Computed values

MgBiSbO6 [P4_2nm] by r2SCAN => formation enthalpy -1.67 eV/atom
TiWN [P3m1] by PBEsol => formation enthalpy -0.92 eV/atom
LaYO2I2 [Imma], sheet, 1 layer by SevenNet-0+D3(BJ) (machine-learned potential) => formation enthalpy -2.94 eV/atom
Sc2In3AlN6 [C2/m] by r2SCAN => formation enthalpy -0.87 eV/atom
Co2Ni2As3P [Pmm2] by PBE => formation enthalpy -0.31 eV/atom
RuNiAl2 [P4/mmm] by PET-OMat-S (machine-learned potential) => formation enthalpy -0.69 eV/atom
CdHgMgZnSe4 [Aem2] by LDA (remark: doubtful: it includes the strain energy of another functional's geometry) => formation enthalpy -0.62 eV/atom
PdTa2Se5 [Cmcm] by optB86b-vdW (remark: doubtful: it includes the strain energy of another functional's geometry) => formation enthalpy -0.68 eV/atom
ordered Mg2Si0.75Ge0.25 [Pm-3m] by PET-OMat-S (machine-learned potential) => formation enthalpy -0.18 eV/atom
InGaTeSe, ultrathin sheet by PET-MAD-S 1.6 (machine-learned potential) => formation enthalpy -0.53 eV/atom
Si5CGe4 [Imm2] by LDA (remark: doubtful: it includes the strain energy of another functional's geometry) => formation enthalpy 0.14 eV/atom
NbWS2Se2 [Cm], ultrathin sheet, 1-layer slab by PBE+D3(BJ) => formation enthalpy -0.76 eV/atom
CoCuSi2 [Pmn2_1] by PET-OMat-S (machine-learned potential) (remark: doubtful: it relaxed to a cell whose proportions differ from the given one's by over 8%) => formation enthalpy -0.19 eV/atom
Zr2S2SeTe [Pm], ultrathin sheet, 1-layer slab by LDA (remark: doubtful: it includes the strain energy of another functional's geometry) => formation enthalpy -1.34 eV/atom
NaLi3Nb4O12 [C2] by r2SCAN => formation enthalpy -2.74 eV/atom
InAl3AsBi3 [Cm] by PBEsol => formation enthalpy 0.01 eV/atom